DFT results

Calculations on an O atom (neighbours Ga at 1.93 Å (which has 4 O), Ga at 1.94 Å (4 O), Ga at 1.97 Å (4 O), Zn at 2.20 Å (4 O); 1.89 Å from the defect) at an O vacancy (charge +2; the missing O was bonded to 2 Ga and 1 Zn; nearest metals Ga at 1.7 Å, Ga at 2.0 Å, Zn at 2.3 Å, Ga at 2.6 Å and Ga at 2.7 Å) in gallium zinc oxide (amorphous, 1 Ga per 1 Zn) with HSE06 on r2SCAN geometries (remark: such values missed their lab check; a learned potential made the glass; the sign means little, as η is near 1) yield a quadrupole coupling C_Q of ¹⁷O of -2.80 MHz and a field-gradient asymmetry η of 0.92.
Calculations on an O atom (bonded to 4 Zn; 3.44 Å from the defect) at an O vacancy (charge 0; the missing O was bonded to 1 In and 3 Zn; nearest metals In at 2.1 Å, Zn at 2.2 Å, Zn at 2.5 Å, Zn at 2.7 Å and Zn at 3.1 Å) in amorphous In-Zn oxide (In:Zn = 1:5) with LAK on r2SCAN geometries (remark: such values missed their lab check; a learned potential made the glass; it may ionize in a larger cell) yield a quadrupole coupling C_Q of ¹⁷O of 1.44 MHz.
With r2SCAN, we obtain for an O atom (bonded to 3 In and 1 Zn; 3.34 Å from the defect) at an O vacancy holding one H (charge -1; as H on metal; the missing O was bonded to 1 In, 1 Ga and 2 Zn; nearest metals Ga at 1.8 Å, Zn at 2.1 Å, In at 2.4 Å, Zn at 2.7 Å and Ga at 3.2 Å) in amorphous indium gallium zinc oxide with an atomic ratio of In:Ga:Zn = 3:2:1 (remark: such values missed their lab check; a learned potential made the glass; it may ionize in a larger cell; metals trap two of the electrons, and in HSE06 such forms are almost never as stable as charge +1) a quadrupole coupling C_Q of ¹⁷O of -1.63 MHz and a field-gradient asymmetry η of 0.14.
With LAK on r2SCAN geometries, we obtain for an O atom (bonded to 2 Ga and 1 Zn; 2.85 Å from the defect) at interstitial H (charge -1; as a hydroxyl; nearest metals Ga at 2.5 Å, Zn at 2.5 Å, Zn at 2.5 Å, Ga at 3.0 Å and Ga at 3.0 Å) in gallium zinc oxide (amorphous, 2 Ga per 1 Zn) (remark: such values missed their lab check; a learned potential made the glass; metals trap two of the electrons; includes a lasting rearrangement of the glass) a quadrupole coupling C_Q of ¹⁷O of 4.63 MHz.